Formula; Symmetry; System; Functional; Remark; Mean density of states in a window of roughly ±0.4 eV centred on E_F [states/eV per atom]
Ga1 La3 Zn2; P4/mmm; Zn-site Ag, on 1 of 8 sublattice sites; HISS; -; 0.715
Co4 Hf3 Si6 Zr3; Amm2; Co-site Ru (site 2 of 2), on 1 of 12 sublattice sites; HSE12; -; 0.422
Co1 Ge1 Ti1; Pnma; -; DFT-r2SCAN; -; 0.710
Pt3 Zr5; P6_3/mcm; Zr-site Hf (8-fold site), on 1 of 20 sublattice sites; DFT-PBEsol; -; 1.081
Ta2GaC MAX phase; P6_3/mmc; Ta-site Sc, on 1 of 16 sublattice sites; r²SCAN+rVV10; -; 0.320
Ag3In; P63/mmc; -; rev-vdW-DF2; doubtful; 0.322
Hf1 Se8 Ti1 Zr2; P3m1; Se-site Cl (site 7 of 8), on 1 of 32 sublattice sites; rVV10; -; 0.318
PtIn2; Fm-3m; Ga substituting for In, 3.85% Ga; DFT-PBEsol; -; 0.378